With HISS+SOC, we obtain for the (010) surface of PbSn2Te3 in Immm (9.5 Å film) a theoretical E_gap of 0.26 eV. Calculations on PtAu3 in I4/mmm with r2SCAN meta-GGA yield a theoretical E_gap of 0.00 eV. Calculations on GeSb2Te4 (GST124) in Pbam, #55 with r2SCAN meta-GGA (remark: doubtful: the gap is so narrow that the bands may be crossed or inverted) yield a theoretical E_gap of 0.14 eV. With HSE06 hybrid DFT, we obtain for a (10-11) slab of BaSi2 (barium disilicide) in P6/mmm, #191 (14.5 Å film) a theoretical E_gap of 0.00 eV. Experimentally, bulk BaSi2 (orthorhombic) has a band gap of 1.3 eV (polycrystal, resistivity vs temperature). Calculations on a (1 0 0) slab of Li2CdSiS4 in I-4, #82 (5.6 Å film) with HSE06 hybrid DFT yield a theoretical E_gap of 3.58 eV. When bulk Li2CdSiS4 (orthorhombic, Pmn21) is measured, the band gap is 3.76 eV. Calculations on Ca2Au6Sb in P-3m1, #164 with DFT (PBEsol) yield a theoretical E_gap of 0.00 eV. Calculations on a (1 0 1) slab of CaLa2Cu2O6 in I4/mmm, #139 (3.7 Å film) with DFT (PBEsol) yield a theoretical E_gap of 0.00 eV. Calculations on a (11-20) slab of BaPdO3 in P63mc, #186 (11.3 Å film) with mBEEF yield a theoretical E_gap of 1.73 eV. With GLLB-SC, we obtain for TiP2S6 in R3 a theoretical E_gap of 2.35 eV. With HSE06 hybrid DFT, we obtain for a (1 0 0) slab of Ga2AsSb in Pmn21, #31 (6.2 Å film) a theoretical E_gap of 0.67 eV. When bulk GaAs0.5Sb0.5 (alloy, F-43m) is measured, the band gap is 0.81 eV. Calculations on NP-LaPdSn with rev-vdW-DF2 yield a theoretical E_gap of 0.00 eV. With HSE06 hybrid DFT, we obtain for Rb2NaIrBr6 in P-3m1, #164 a theoretical E_gap of 3.24 eV. With rev-vdW-DF2, we obtain for the (110) surface of LiTlHgTe2 in C2/m (8.6 Å film) a theoretical E_gap of 1.28 eV. Calculations on the (100) surface of RuCoNi in C2/m (15.7 Å film) with r2SCAN meta-GGA yield a theoretical E_gap of 0.00 eV. Calculations on LaYAgCu in F-43m, #216 with r2SCAN meta-GGA yield a theoretical E_gap of 0.00 eV. With r2SCAN+rVV10, we obtain for Ru4NiAl2Ge3 in Cm, #8 a theoretical E_gap of 0.00 eV.